DFT results

- a Si dangling bond (backed by two O and one Si) near the interface of SiO2 on Si(110), 1.4 Å into the amorphous SiO2 from interface 1, total charge 0, reaction: Si-H + NH3 → Si-NH2 + H2: hybrid DFT (HSE06) (remark: one path at one site in one model; an end point may not be fully relaxed; the path dips below its start; not checked against measurements) ΔE_IS relative to a lone neutral passivated DB and NH3 gas 1.08 eV